First-principles data

crystal & symmetry & case & method & remark & result & expt. \\
\hline
hexagonal Ta$_{3}$V$_{7}$C$_{6}$ & No. 189 & - & PET-MAD-S 1.6 (machine-learned potential) & - & volume per atom 10 Å^3/atom & - \\
tetragonal Sr$_{2}$ZrSnO$_{6}$ & No. 123 & - & PBE & doubtful: it includes the strain energy of another functional's geometry & formation energy from the elements -2.7 eV per atom & - \\
HfPtS$_{2}$Se$_{2}$ & - & 2D form, +0.8% equibiaxial in-plane strain & r2SCAN & - & average nearest-neighbor distance 2.479 Å; thickness between the outermost atoms 3.142 Å; shortest Pt–neighbor distance in the first coordination shell 2.423 Å; maximum first-shell bond length around platinum 2.537 Å & - \\
rhombohedral AuCrO$_{2}$ & No. 166 & cell parameters taken from AgCrO$_{2}$ & PBEsol & - & largest local magnetic moment (spin contribution) 2.797 Bohr magnetons & - \\
tetragonal BaAg$_{2}$Se$_{2}$ & No. 139 & - & PBE & - & minimum optical phonon frequency ω$_{min}$ at the Γ point (imaginary modes negative) 44.63 cm⁻¹ & - \\
LaRu3Si2 & P6/mmm & - & r2SCAN+SOC & doubtful: it relaxed to a cell whose proportions differ from the given one's by over 8% & calculated E$_{g}$ 0.0 eV & LaRu3Si2 (phase not stated): band gap = 0 eV (a metal, no gap) \\
cubic SnS & No. 216 & - & r2SCAN & doubtful: it includes the strain energy of another functional's geometry & formation energy from the elements -0.1 eV per atom & SnS (Pnma): formation enthalpy = -100 kJ/mol (298 K) \\
trigonal TaWCo & No. 156 & - & PBE & - & calculated density 15.31 g/cm³; average nearest-neighbor distance 2.650 Å; a-axis length 2.801 Å; c-axis length 6.763 Å; average nearest-neighbor distance at the 12-coordinate Co site 2.733 Å & - \\
tetragonal Cd$_{3}$SeTe$_{2}$ & No. 119 & -0.8% equibiaxial strain in (001) & bond-order (force field) & - & energy difference ΔE with respect to the unstrained lattice 0.691 meV/atom; ⟨σ$_{∥}$⟩ (tension positive) -0.440 GPa & - \\
rhombohedral MnZrO$_{3}$ & No. 148 & +1.6% uniaxial deformation along [1$\bar{1}$00], cell otherwise fixed & rigid-ion Morse (force field) & - & energy difference ΔE with respect to the unstrained lattice 2.576 meV/atom; stress along the uniaxial loading direction (positive for tension) 4.026 GPa & - \\
Li2Si & R-3m & -2% uniaxial strain along [0001] & PBEsol & - & a-axis length 4.343 Å; c-axis length 18.02 Å; calculated density 1.420 g/cm³; average nearest-neighbor distance 2.479 Å; shortest Li–neighbor distance in the first coordination shell 2.571 Å; maximum first-shell bond length around lithium 3.126 Å & unstrained Li2Si (C2/m): density = 1.364 g/cm³ \\
rhombohedral Hg₂AsBr & R3m, rhombohedral & - & r2SCAN+rVV10 & - & near-Fermi-level density of states (DOS, window half-width ≈ 0.2 eV) 0.129 states/eV per atom & - \\